| Formula | Symmetry | Functional | Result | experiment |
|---|---|---|---|---|
| NaLiBa2F6 | P21/c | HSE | calculated minimum direct band gap 9.04 eV | - |
| Fe₅Li₃O₈ | P1 | r²SCAN | calculated minimum direct band gap 0.96 eV | - |
| BiF₃Lu₂O₃ | Cm | HSE | calculated minimum direct band gap 5.34 eV; ρ 9.01 g/cm³ | - |
| Cl₆CsV | R3̄m | r2SCAN+rVV10 | calculated minimum direct band gap 0.94 eV | - |
| CoF₄K | Pnma | r2SCAN+U | calculated minimum direct band gap 2.68 eV | - |
| BaSi2O2N2 | Pbcn | HSE | calculated minimum direct band gap 4.47 eV | - |
| RbPbCl3 | Cmmm | HSE | calculated minimum direct band gap 4.15 eV | - |
| Mg₃O₅V₂ | C2/m | r²SCAN | calculated minimum direct band gap 2.01 eV | - |
| Ni2In-type strontium fluoride | P6₃/mmc | HSE | calculated minimum direct band gap 8.29 eV | - |
| AlVO₄ (aluminum vanadate) | P3₁21 | r²SCAN | calculated minimum direct band gap 4.02 eV | - |
| UV2O6 | P-31m | r2SCAN+U | calculated minimum direct band gap 0.28 eV | - |
| Li3TaS4 | Pmn21 | HSE | calculated minimum direct band gap 3.98 eV; ρ 3.14 g/cm³; E_hull (compound itself excluded from the hull) 14 meV/atom | - |
| Cl₅K₄Rb | C2/m | r2SCAN+rVV10 | calculated minimum direct band gap 5.74 eV | - |
| CuCN (copper(I) cyanide) | P6₃mc | HSE | calculated minimum direct band gap 2.85 eV; ρ 3.95 g/cm³ | CuCN (monoclinic): density 2.92 g/cm³ |
| HfW2O8 | P213 | r2SCANh | calculated minimum direct band gap 5.36 eV; ρ 5.84 g/cm³; E_hull (compound itself excluded from the hull) 39 meV/atom | - |
| La₂LiO₆Ta | I4/m | HSE | calculated minimum direct band gap 5.09 eV | - |